Simulation summary

HSE06@PBE predicts that a two-dimensional crystal of PbBr₂ (lead bromide) (parallel-stacked bilayer, Br on top of Br) has an electron affinity χ of 4.0 eV.
HSE06 hybrid DFT gives a sheet of WSSe (two layers, parallel, S over Se) (remark: doubtful) an electron affinity χ of 3.1 eV.
rev-vdW-DF2 gives a two-dimensional crystal of Sb₂SnTe₄ an electron affinity χ of 4.5 eV.
DFT (PBE) gives a two-dimensional crystal of PtSSe (remark: doubtful) an electron affinity χ of 4.8 eV.
rev-vdW-DF2 predicts that a two-dimensional crystal of WTe₂ (tungsten ditelluride) (180°-twisted bilayer with Te in the hollow position) has an electron affinity χ of 3.9 eV.
PBE+D3(BJ) gives a two-dimensional crystal of BiSbSeTe₂ (parallel-stacked bilayer, Te on top of Te) (remark: doubtful) an electron affinity χ of 4.3 eV.
rev-vdW-DF2 predicts that a two-dimensional crystal of MoTe₂ (molybdenum ditelluride) (180°-twisted bilayer, Te-on-Mo stacking) has an electron affinity χ of 4.1 eV.
DFT-LDA gives a two-dimensional crystal of AsBrZr (parallel-stacked bilayer, As on top of As) (remark: doubtful) an electron affinity χ of 3.9 eV.